DFT results

At the r²SCAN level, an O atom (bonded to 1 Ga and 2 Zn; to 1 Ga and 3 Zn without the defect; 2.96 Å from the defect) at interstitial H (charge -1; as a hydroxyl; nearest metals Ga at 2.3 Å, Zn at 2.4 Å, Zn at 2.7 Å, Ga at 2.8 Å and In at 2.9 Å) in amorphous InGaZnO4 with a low mass density of 5.53 g cm⁻³ (remark: not checked against measurements; a learned potential made the glass; metals trap two of the electrons, and in HSE06 such forms are almost never as stable as charge +1; without the cell's charged background, about 0.2 eV higher per unit of positive charge; with the core hole its sign may differ) shows an initial-state ΔBE(O 1s) vs. the O mean in the defect-free film of -0.17 eV and a defect-induced initial-state shift in the O 1s binding energy of the same atom of -0.13 eV. According to r2SCAN+rVV10//rev-vdW-DF2, the reaction Ru(dmpd)2* + O* → Ru(dmpd)* + CH3C(CH2)CHC(CH3)CH2O* on Ru(0001) (dmpd: 2,4-dimethylpentadienyl) (remark: the same calculation in rev-vdW-DF2 missed its lab check; only an estimate, as no saddle converged) has an activation energy relative to the separately adsorbed reactants of 0.93 eV. According to rev-vdW-DF2, CH3O adsorbed on Ni(111) (remark: this method missed its lab check) has a reaction energy to form it from the gases CH4, H2O and H2 of 0.54 eV. At the harmonic transition-state theory on rev-vdW-DF2 level, CHCH(C)O* → CHCHO* + C* on Mo(111) (remark: this method missed its lab check on barriers) shows a lg(k_fwd/s⁻¹) at 200 °C of 3.2, a lg(k_fwd/s⁻¹) at 300 °C of 5.0, a lg(k_fwd/s⁻¹) at 400 °C of 6.3 and a log10 of the reverse rate constant in s⁻¹ at 300 °C, per site at unit coverages of 5.7. At the RPBE level, AlB2-type ScB2 (remark: not checked against measurements) shows a Sharvin conductance per unit area through the (0001) plane of 0.666 ×10¹⁵ S/m², a Sharvin conductance per unit area through the (10-10) plane of 0.755 ×10¹⁵ S/m², a Sharvin conductance per unit area through the (11-20) plane of 0.750 ×10¹⁵ S/m², a Sharvin conductance per unit area through the (10-11) plane of 0.736 ×10¹⁵ S/m² and an average Sharvin conductance per unit area over all plane orientations of 0.734 ×10¹⁵ S/m². At the r²SCAN level, Ta3B2 in P4/mbm (remark: not checked against measurements) shows a resistivity–mean free path product for transport along a, constant-λ approximation of 18.1 ×10⁻¹⁶ Ω m², a ρλ along the c axis at constant λ of 11.4 ×10⁻¹⁶ Ω m² and a direction-averaged ρ₀λ product (constant mean free path approximation) of 15.1 ×10⁻¹⁶ Ω m². At the HSE06 level, V_Si-F_i in 4H-SiC (4H polytype, charge 0, spin 3/2, on the hexagonal site of Si, about Cs symmetry, nucleus: Si with 4 C at 1.83 to 1.90 Å, 1.83 Å from the atom with the most spin, mean of 4 alike) (remark: a state with opposed spins is lower; not HSE06's ground state; the isotropic part lacks core polarization) shows a ²⁹Si A-tensor principal component of least magnitude of 11.5 MHz, a ²⁹Si hyperfine parameter A2 (principal values ordered by magnitude) of 11.7 MHz and a largest-magnitude principal value of the ²⁹Si hyperfine tensor of 12.1 MHz. At the r2SCAN on HSE06 geometries level, the point defect Fe_Al in corundum (Al2O3) (charge 0, spin 5/2, about C3 symmetry, nucleus: Al with 6 O at 1.86 to 1.97 Å, 2.71 Å from the atom with the most spin) shows a ²⁷Al quadrupolar coupling constant of 2.01 MHz and a Voronoi atomic spin population ρ of -0.001 electrons. At the RPBE level, V_Ni-mediated Pt_Ni diffusion in MnP-type NiSi in Pnma, no. 62 (path: the lowest for long-range travel along one line) (remark: not checked against measurements) shows a migration barrier of 2.33 eV. At the ωB97X-D3(BJ) level, gaseous Ta(OH)2 (name: dihydroxotantalum) (remark: a ground state's spin is unsure) shows a zero-point energy EZP of 0.707 eV, an ω_min (harmonic) of 38 cm^-1 and a maximum harmonic vibrational wavenumber of 4021 cm^-1. At the ωB97M-V//ωB97X-D3(BJ) level, gaseous Fe(CO)(NO)2 (name: carbonyldinitrosyliron) (remark: not checked against measurements; spin-contaminated) shows an IP_vert of 8.19 eV, an IP_ad of 7.73 eV, an EA (vertical) of 0.95 eV, an adiabatic electron affinity EA_ad of 1.44 eV and an anion vertical electron detachment energy (VEDE) of 1.61 eV. According to LDA + Kubo-Greenwood on PBEsol geometries, random substitution of nitrogen by chlorine in TiN in Fm-3m, no. 225 (5.8 defects per 100 lattice sites, i.e. 12% of the N sublattice, static lattice, directionally averaged) (remark: not checked against measurements) has a residual electrical resistivity of 55.1 μΩ-cm and a specific residual resistivity of the defects ρ0/c of 9.6 μΩ cm per % of sites.